r²SCAN run on Y10Ge3Sb3(10-11) slab (P-62m, #189), outermost layer Sb, subsurface Y finished: E_vac − EF = 3.3 eV